Relaxed structures from a DFT study of the step O-H* + SiMe3(NMe2) → O-SiMe3* + HNMe2 on α-cristobalite SiO2(101) with 2.4 OSiMe3 and 2.4 OH per nm²

They can include metastable forms, forms that only their symmetry keeps from distorting, and reference structures, such as a clean host or a free molecule. Many lattices were held, and may come from another functional. Learned potentials proposed many of the starting structures, and made any amorphous part.

A slab (15 C, 56 H, 64 O and 37 Si atoms), relaxed in r2SCAN+rVV10 with the first 40 atoms held:
172
Lattice="12.8567 0 0 -2.0524 12.6918 0 0 0 22" pbc="T T F"
H 7.08 2.814 4.75
H 3.353 5.987 4.75
H -0.375 9.16 4.75
H 8.755 12.333 4.75
H 1.73 0.184 5.224
H 10.859 3.357 5.224
H 7.132 6.53 5.224
H 3.405 9.703 5.224
O 5.86 1.102 6.082
Si 6.589 2.542 6.105
O 2.133 4.275 6.082
Si 2.862 5.715 6.105
O 11.262 7.448 6.082
Si -0.866 8.888 6.105
O 7.535 10.621 6.082
Si 8.264 12.061 6.105
O 9.266 0.518 6.524
O 5.539 3.691 6.524
O 1.812 6.864 6.524
O 10.942 10.037 6.524
Si 2.254 0.294 6.593
O 0 2.816 6.648
Si 11.383 3.467 6.593
O 9.129 5.989 6.648
Si 7.656 6.64 6.593
O 5.402 9.162 6.648
Si 3.929 9.813 6.593
O 1.675 12.335 6.648
O 2.383 1.84 7.04
O 11.512 5.013 7.04
O 7.785 8.186 7.04
O 4.058 11.358 7.04
Si 5.232 0.017 7.095
Si 1.505 3.19 7.095
Si 10.634 6.363 7.095
Si 6.907 9.536 7.095
O 7.806 2.577 7.164
O 4.078 5.75 7.164
O 0.351 8.923 7.164
O 9.48 12.096 7.164
Si 9.106 1.721 7.589
O 10.41 2.674 7.616
Si 5.378 4.894 7.59
O 6.683 5.846 7.615
Si 1.649 8.069 7.585
O 2.956 9.018 7.616
Si 10.776 11.235 7.596
O -0.775 12.19 7.619
O 5.251 0.645 8.594
O 1.514 3.778 8.616
O 10.682 6.985 8.587
O 6.953 10.161 8.593
O 8.919 1.107 9.064
O 5.185 4.294 9.072
O 1.44 7.466 9.062
O 10.565 10.602 9.065
O 2.162 11.37 9.946
O 9.784 4.979 10.014
O 6.008 8.145 9.95
Si 4.881 0.143 10.088
O 0.581 1.853 10.127
Si 1.2 3.344 10.149
Si 10.354 6.49 10.088
Si 6.594 9.645 10.081
O 3.715 6.939 10.303
O 11.159 0.565 10.405
O 7.462 3.806 10.351
O -0.065 10.02 10.39
Si 9.643 1.108 10.506
Si 5.939 4.303 10.499
Si 2.214 7.499 10.475
Si -1.57 10.597 10.51
O 9.215 7.441 10.731
O 3.803 1.113 10.808
O 0.132 4.339 10.844
O 5.462 10.584 10.757
O 6.204 0.138 11.01
O 2.553 3.401 11.034
Si 8.929 4.023 11.007
O 11.676 6.59 11.003
Si 5.168 7.198 10.961
O 7.884 9.686 11.044
Si 1.407 10.365 10.971
Si 12.62 0.82 11.061
O 9.657 2.593 11.142
O 5.938 5.792 11.143
O 2.27 9.003 11.079
O -1.483 12.102 11.098
O 8.803 0.113 11.451
O 5.152 3.291 11.47
O 1.423 6.549 11.492
O 10.444 9.661 11.517
Si 3.752 2.503 11.641
Si 9.088 8.784 11.631
Si 5.381 11.966 11.601
Si 0.033 5.738 11.651
O 5.059 7.859 12.439
O 8.857 4.641 12.505
H 4.744 8.769 12.496
O 1.346 10.99 12.466
O 12.511 1.385 12.559
H 8.499 5.528 12.608
H 0.881 11.826 12.579
H -0.095 8.649 12.965
H 6.404 1.982 13.148
O 8.819 8.355 13.146
O 3.538 2.205 13.214
O -0.186 5.569 13.237
H 9.39 11.205 13.224
O 5.168 11.628 13.159
H 4.111 5.311 13.423
H 7.983 12.267 13.385
H 8.104 1.758 13.551
H 11.179 8.301 13.655
C 8.934 11.986 13.84
C 7.084 1.658 13.939
H 5.553 4.413 13.904
H 2.394 7.347 13.879
C -0.612 8.329 13.874
Si 12.154 0.726 14.042
H 1.183 3.934 14.199
C 4.544 4.695 14.216
H -0.996 11.729 14.333
Si 0.071 6.701 14.445
H 2.272 12.618 14.379
H 1.755 0.65 14.493
H 7.252 5.96 14.463
H 5.862 8.422 14.549
H 6.636 10.01 14.461
Si 4.762 12.581 14.473
H 10.346 2.274 14.6
Si 3.537 3.173 14.579
H -0.438 9.105 14.626
C 0.887 0.037 14.749
Si 8.303 8.183 14.712
H 2.911 11.01 14.707
H 6.997 2.365 14.768
C 1.878 7.007 14.781
H 8.721 11.543 14.817
H 8.968 5.766 14.853
C 6.673 9.033 14.948
C 3.035 12.072 14.936
C 11.34 2.081 15.018
H 11.898 3.017 14.96
C 1.773 3.528 15.022
H 4.631 5.327 15.105
C 8.078 6.368 15.053
H 2.422 6.151 15.175
H 1.294 2.609 15.366
H 1.949 7.814 15.519
H 9.954 9.861 15.54
H 6.925 12.446 15.724
H 11.002 5.908 15.793
H -1.197 12.625 15.838
H 1.734 4.233 15.856
C 9.574 8.894 15.877
C 5.868 12.281 15.94
H 5.269 1.998 15.994
C -0.783 6.036 15.96
H 10.431 8.231 16.006
H 6.494 9.18 16.017
H 2.848 12.216 16.002
H 11.215 1.817 16.073
C 4.229 2.306 16.073
H 7.814 6.226 16.106
H -0.378 5.062 16.244
H 3.629 1.435 16.346
H 5.751 11.282 16.363
H 7.627 0.31 16.712
H -0.652 6.713 16.81
H 4.158 3.021 16.902
H 9.116 9.039 16.861

A slab (15 C, 56 H, 64 O and 37 Si atoms), relaxed in rev-vdW-DF2 with the first 40 atoms held:
172
Lattice="12.8567 0 0 -2.0524 12.6918 0 0 0 22" pbc="T T F"
H 7.08 2.814 4.75
H 3.353 5.987 4.75
H -0.375 9.16 4.75
H 8.755 12.333 4.75
H 1.73 0.184 5.224
H 10.859 3.357 5.224
H 7.132 6.53 5.224
H 3.405 9.703 5.224
O 5.86 1.102 6.082
Si 6.589 2.542 6.105
O 2.133 4.275 6.082
Si 2.862 5.715 6.105
O 11.262 7.448 6.082
Si -0.866 8.888 6.105
O 7.535 10.621 6.082
Si 8.264 12.061 6.105
O 9.266 0.518 6.524
O 5.539 3.691 6.524
O 1.812 6.864 6.524
O 10.942 10.037 6.524
Si 2.254 0.294 6.593
O 0 2.816 6.648
Si 11.383 3.467 6.593
O 9.129 5.989 6.648
Si 7.656 6.64 6.593
O 5.402 9.162 6.648
Si 3.929 9.813 6.593
O 1.675 12.335 6.648
O 2.383 1.84 7.04
O 11.512 5.013 7.04
O 7.785 8.186 7.04
O 4.058 11.358 7.04
Si 5.232 0.017 7.095
Si 1.505 3.19 7.095
Si 10.634 6.363 7.095
Si 6.907 9.536 7.095
O 7.806 2.577 7.164
O 4.078 5.75 7.164
O 0.351 8.923 7.164
O 9.48 12.096 7.164
Si 9.108 1.716 7.611
O 10.42 2.674 7.649
Si 5.379 4.889 7.611
O 6.693 5.846 7.648
Si 1.649 8.064 7.606
O 2.966 9.017 7.648
Si 10.777 11.23 7.618
O -0.765 12.19 7.651
O 5.252 0.658 8.606
O 1.511 3.789 8.629
O 10.691 6.999 8.597
O 6.96 10.171 8.606
O 8.905 1.085 9.091
O 5.171 4.271 9.098
O 1.415 7.445 9.086
O 10.548 10.585 9.093
O 5.996 8.134 9.949
O 2.144 11.364 9.946
O 9.793 4.968 10.016
Si 4.859 0.152 10.106
O 0.578 1.846 10.145
Si 10.344 6.498 10.105
Si 6.573 9.649 10.099
Si 1.185 3.356 10.174
O 3.712 6.878 10.302
O 11.164 0.51 10.433
O 7.472 3.759 10.365
O -0.069 9.962 10.42
Si 9.646 1.084 10.539
Si 5.945 4.279 10.529
Si 2.215 7.476 10.5
Si -1.575 10.571 10.547
O 9.167 7.437 10.735
O 3.752 1.116 10.821
O 5.411 10.586 10.76
O 0.089 4.344 10.871
Si 8.943 4.009 11.032
Si 5.164 7.178 10.977
Si 1.411 10.348 10.994
O 6.173 0.166 11.063
Si 12.628 0.804 11.101
O 2.536 3.437 11.087
O 11.652 6.625 11.059
O 2.311 8.993 11.102
O 7.844 9.7 11.108
O -1.447 12.085 11.144
O 9.696 2.578 11.183
O 5.97 5.779 11.18
O 8.792 0.102 11.507
O 5.155 3.273 11.523
O 1.421 6.547 11.552
O 10.424 9.648 11.573
Si 5.35 11.96 11.644
Si 3.729 2.502 11.687
Si 0.01 5.745 11.705
Si 9.053 8.768 11.677
O 8.863 4.643 12.536
O 5.025 7.852 12.461
H 4.672 8.76 12.498
O 1.351 10.983 12.501
O 12.513 1.383 12.606
H 8.507 5.545 12.617
H 0.843 11.808 12.602
H -0.101 8.71 13.075
O 8.793 8.296 13.196
O 5.137 11.594 13.208
H 6.376 1.989 13.262
O 3.518 2.188 13.27
O -0.206 5.574 13.305
H 9.432 11.154 13.287
H 7.992 12.206 13.369
H 4.066 5.334 13.463
H 8.101 1.735 13.606
H 11.149 8.323 13.726
H 5.533 4.446 13.948
C 8.935 11.944 13.871
C 7.085 1.641 14.029
H 2.409 7.319 13.955
C -0.639 8.358 13.97
Si 12.137 0.707 14.098
H 1.136 3.905 14.262
C 4.512 4.719 14.262
H -1.004 11.703 14.435
Si 0.052 6.718 14.527
H 6.524 9.906 14.477
H 2.249 12.562 14.47
H 1.75 0.643 14.558
H 10.297 2.259 14.626
Si 3.517 3.181 14.64
H 7.261 5.851 14.567
H 5.793 8.287 14.602
Si 4.756 12.55 14.551
C 0.877 0.03 14.828
Si 8.256 8.128 14.776
H -0.486 9.12 14.754
H 2.912 10.957 14.841
H 7.036 2.335 14.883
H 9.001 5.72 14.941
C 1.867 7.041 14.874
H 8.689 11.517 14.857
C 6.591 8.936 14.991
C 3.026 12.036 15.043
C 11.287 2.058 15.073
H 11.851 3.002 15.051
C 1.744 3.521 15.095
C 8.087 6.3 15.143
H 4.592 5.355 15.16
H 2.401 6.208 15.348
H 1.278 2.598 15.469
H 1.92 7.907 15.56
H 9.862 9.87 15.634
H 6.949 12.38 15.782
H 1.709 4.251 15.919
H 10.985 5.855 15.869
H -1.215 12.645 15.929
C 9.496 8.887 15.965
C 5.885 12.23 16.013
H 11.131 1.766 16.125
H 5.293 2.063 16.075
C -0.801 6.039 16.05
H 10.37 8.239 16.123
H 6.409 9.101 16.067
H 2.848 12.206 16.115
C 4.235 2.339 16.152
H 7.839 6.174 16.212
H 3.656 1.448 16.44
H -0.351 5.087 16.37
H 5.754 11.228 16.445
H 7.66 0.274 16.789
H -0.714 6.75 16.89
H 9.001 9.023 16.943
H 4.141 3.071 16.976

A slab (15 C, 56 H, 64 O and 37 Si atoms), relaxed in PBEsol with the first 40 atoms held:
172
Lattice="12.8567 0 0 -2.0524 12.6918 0 0 0 22" pbc="T T F"
H 7.08 2.814 4.75
H 3.353 5.987 4.75
H -0.375 9.16 4.75
H 8.755 12.333 4.75
H 1.73 0.184 5.224
H 10.859 3.357 5.224
H 7.132 6.53 5.224
H 3.405 9.703 5.224
O 5.86 1.102 6.082
Si 6.589 2.542 6.105
O 2.133 4.275 6.082
Si 2.862 5.715 6.105
O 11.262 7.448 6.082
Si -0.866 8.888 6.105
O 7.535 10.621 6.082
Si 8.264 12.061 6.105
O 9.266 0.518 6.524
O 5.539 3.691 6.524
O 1.812 6.864 6.524
O 10.942 10.037 6.524
Si 2.254 0.294 6.593
O 0 2.816 6.648
Si 11.383 3.467 6.593
O 9.129 5.989 6.648
Si 7.656 6.64 6.593
O 5.402 9.162 6.648
Si 3.929 9.813 6.593
O 1.675 12.335 6.648
O 2.383 1.84 7.04
O 11.512 5.013 7.04
O 7.785 8.186 7.04
O 4.058 11.358 7.04
Si 5.232 0.017 7.095
Si 1.505 3.19 7.095
Si 10.634 6.363 7.095
Si 6.907 9.536 7.095
O 7.806 2.577 7.164
O 4.078 5.75 7.164
O 0.351 8.923 7.164
O 9.48 12.096 7.164
Si 9.109 1.719 7.606
O 10.418 2.675 7.637
Si 5.38 4.892 7.606
O 6.69 5.847 7.636
Si 1.65 8.067 7.599
O 2.964 9.018 7.637
Si 10.778 11.233 7.611
O -0.768 12.191 7.639
O 5.257 0.654 8.603
O 1.507 3.766 8.631
O 10.69 6.986 8.598
O 6.961 10.161 8.606
O 8.921 1.11 9.095
O 5.175 4.302 9.101
O 1.417 7.472 9.086
O 10.555 10.611 9.093
O 9.826 4.97 10.05
O 6.014 8.141 9.966
O 2.15 11.391 9.96
Si 4.884 0.165 10.109
Si 10.373 6.497 10.114
Si 6.599 9.648 10.105
O 0.598 1.866 10.222
Si 1.214 3.365 10.187
O 3.709 6.942 10.288
O 7.472 3.846 10.358
O -0.068 10.016 10.413
O 11.166 0.584 10.46
Si 5.938 4.325 10.535
Si 2.213 7.523 10.497
Si -1.576 10.603 10.546
Si 9.639 1.12 10.552
O 3.803 1.137 10.841
O 9.209 7.434 10.757
O 5.456 10.586 10.784
O 0.146 4.374 10.882
O 6.209 0.16 11.042
O 11.691 6.633 11.044
Si 5.148 7.217 10.987
Si 1.404 10.387 11.001
O 2.586 3.454 11.057
Si 8.931 4.048 11.051
O 2.294 9.032 11.104
O 7.882 9.689 11.092
Si 12.621 0.83 11.151
O 9.638 2.601 11.212
O 5.92 5.809 11.207
O -1.476 12.104 11.161
O 8.811 0.113 11.514
O 5.186 3.298 11.533
O 1.441 6.592 11.56
O 10.448 9.659 11.569
Si 5.376 11.967 11.648
Si 3.762 2.529 11.688
Si 0.046 5.772 11.706
Si 9.088 8.773 11.679
O 4.993 7.902 12.46
H 4.689 8.828 12.465
O 1.339 11.011 12.505
O 8.844 4.675 12.551
H 8.536 5.596 12.628
H 0.85 11.848 12.596
O 12.505 1.369 12.667
O 8.835 8.319 13.201
H -0.04 8.737 13.151
O 5.148 11.603 13.207
H 6.341 1.98 13.347
O 3.523 2.226 13.265
O -0.18 5.588 13.299
H 9.463 11.138 13.334
H 8.025 12.198 13.404
H 4.151 5.347 13.57
H 8.078 1.741 13.653
H 11.188 8.335 13.752
C 8.96 11.927 13.919
H 2.419 7.325 14.019
C -0.602 8.356 14.02
C 7.071 1.62 14.091
H 5.579 4.398 14.062
Si 12.157 0.684 14.154
H 1.167 4.002 14.312
C 4.558 4.692 14.358
Si 0.068 6.702 14.543
H 5.869 8.348 14.483
H -0.945 11.715 14.474
H 2.269 12.558 14.498
H 1.762 0.673 14.639
H 7.274 5.875 14.586
H 6.621 9.964 14.564
Si 4.766 12.522 14.568
H 10.345 2.252 14.738
Si 3.522 3.173 14.661
Si 8.304 8.138 14.777
H -0.466 9.089 14.835
H 2.911 10.935 14.837
C 0.9 0.03 14.881
H 9.024 5.723 14.909
C 1.877 6.979 14.915
H 8.698 11.492 14.899
H 7.026 2.289 14.967
C 6.647 8.946 14.983
C 1.757 3.533 15.115
C 8.123 6.316 15.136
C 3.043 12.008 15.056
C 11.33 2.008 15.171
H 11.918 2.94 15.195
H 4.63 5.293 15.281
H 2.399 6.096 15.31
H 1.26 2.595 15.409
H 1.946 7.781 15.673
H 9.896 9.869 15.66
H 6.963 12.341 15.771
H 10.973 5.854 15.852
H 5.257 1.949 16.037
H 1.736 4.195 15.998
C -0.807 6.003 16.037
C 9.545 8.871 15.968
C 5.902 12.167 16.007
H -1.21 12.627 15.979
C 4.206 2.255 16.136
H 10.429 8.226 16.092
H 6.403 9.007 16.059
H 2.872 12.166 16.133
H 11.172 1.67 16.21
H 7.906 6.194 16.213
H -0.379 5.029 16.325
H 3.604 1.366 16.385
H 5.789 11.147 16.402
H 7.673 0.18 16.811
H -0.7 6.685 16.899
H 4.137 2.953 16.991
H 9.06 8.971 16.955
